Within r²SCAN, orthorhombic Al1 Ir3 Y3 in Cmcm is found to have a principal component of the electric field gradient at the aluminum site of 4.96 ×10²¹ V/m², a ηQ(Al) of 0.39, a magnitude of the Al quadrupole coupling constant of 17.6 MHz and a frequency of the uppermost Al NQR line of 5.12 MHz. Within r²SCAN+rVV10, monoclinic Ag1 Cd1 Cl5 Hg1 in C2/c is found to have a principal component of the electric field gradient at the silver site of 10.5 ×10²¹ V/m², a ηQ(Ag) of 0.95, a principal component of the electric field gradient at the cadmium site of -7.43 ×10²¹ V/m² and a ηQ(Cd) of 0.14. Within r²SCAN+rVV10, monoclinic In1 La6 Te5 in C2/m is found to have a principal component of the electric field gradient at the indium site of 0.71 ×10²¹ V/m², a ηQ(In) of 0.10, a magnitude of the In quadrupole coupling constant of 13.3 MHz and a frequency of the uppermost In NQR line of 2.22 MHz. Pt4InB in C2/c was studied in r²SCAN, where its principal component of the electric field gradient at the indium site equals -11.8 ×10²¹ V/m², its ηQ(In) equals 0.17, its magnitude of the In quadrupole coupling constant equals 220 MHz, its frequency of the uppermost In NQR line equals 36.6 MHz, its principal component of the electric field gradient at the boron site equals 0.47 ×10²¹ V/m² and its ηQ(B) equals 0.35. Within r²SCAN, rhombohedral Au1 Ir2 La6 Ru1 in R3 is found to have a principal component of the electric field gradient at the ruthenium site of -3.51 ×10²¹ V/m², a ηQ(Ru) of 0.00, a magnitude of the Ru quadrupole coupling constant of 39.0 MHz and a frequency of the uppermost Ru NQR line of 11.7 MHz. trigonal Ga1 Ir1 La1 O6 in P-31c was studied in r²SCAN, where its principal component of the electric field gradient at the lanthanum site equals -9.30 ×10²¹ V/m², its ηQ(La) equals 0.06, its magnitude of the La quadrupole coupling constant equals 46.3 MHz, its frequency of the uppermost La NQR line equals 9.93 MHz, its principal component of the electric field gradient at the gallium site equals 1.28 ×10²¹ V/m² and its ηQ(Ga) equals 0.14. tetragonal Ga1 Ta1 Zr1 in P4/nmm was studied in r²SCAN, where its principal component of the electric field gradient at the zirconium site equals -5.20 ×10²¹ V/m², its ηQ(Zr) equals 0.00, its magnitude of the Zr quadrupole coupling constant equals 22.1 MHz, its frequency of the uppermost Zr NQR line equals 6.64 MHz, its principal component of the electric field gradient at the tantalum site equals -8.84 ×10²¹ V/m² and its ηQ(Ta) equals 0.00. orthorhombic Ge1 Pd1 Sc1 in Pnma was studied in r²SCAN, where its principal component of the electric field gradient at the scandium site equals -0.67 ×10²¹ V/m², its ηQ(Sc) equals 0.92, its magnitude of the Sc quadrupole coupling constant equals 3.56 MHz, its frequency of the uppermost Sc NQR line equals 0.695 MHz, its principal component of the electric field gradient at the palladium site equals 3.01 ×10²¹ V/m² and its ηQ(Pd) equals 0.78.